DFT results

DD-PBE0 predicts that hydrogen-occupied oxygen vacancy (one H) in a-In-Ga-Zn-O, metal atomic ratio In:Ga:Zn = 1:3:2 (mean over sites, Fermi level at the conduction band minimum, against ½O2 and ½H2) (remark: a learned potential made the glass; not checked against measurements; some of its traps are shallow in r2SCAN, and may ionise in a larger cell) has a formation energy in charge state -1 of 4.09 eV.
r2SCAN gives an O atom (bonded to 1 In, 1 Ga and 1 Zn; 2.45 Å from the defect) at interstitial H (charge -1; as H on metal; nearest metals Ga at 1.6 Å, In at 2.3 Å, Zn at 2.7 Å, Ga at 3.0 Å and Ga at 3.0 Å) in amorphous InGaZnO4 of low density (4.75 g/cm³) (remark: not checked against measurements; a learned potential made the glass; usually not the lowest form at this charge; includes a lasting rearrangement of the glass; without the cell's charged background, about 0.2 eV higher per unit of positive charge; with the core hole its sign may differ) an initial-state O 1s core-level shift (CLS) from the mean O binding energy in the defect-free film of -0.04 eV and an initial-state ΔBE(O 1s) vs. the same atom without the defect of -0.06 eV.
transition-state theory on optB88-vdW//r2SCAN+rVV10 gives bis(ethylbenzene)molybdenum adsorbed on a full inhibitor layer of butanethiol (bound by BuSH → C4H9S* + ½ H2; 5.9 per nm²) on clean molybdenum (110) surface (1.54 nm² cell, gas at 10 Pa) (remark: not checked against measurements; a structure isn't fully relaxed; with estimated vibrations) a log10 of the fractional coverage of physisorbed or chemisorbed intact molecules in equilibrium with the gas at 250 °C, not counting reactions of -9.2.
r2SCAN-D4//ωB97X-D3(BJ) gives the gas-phase dissociative electron attachment e⁻ + SiH3(NSi2H6) → SiH2(NSi2H6)⁻ + H (remark: not checked against measurements) a reaction threshold energy from thermochemistry at 0 K of 2.07 eV.